[PBEsol] rock-salt ScP (Fm-3m): density of states within about 0.4 eV of the Fermi level = 0.142 states/eV per atom
[LDA] D0a TiCu3: density of states within about 0.4 eV of the Fermi level = 0.595 states/eV per atom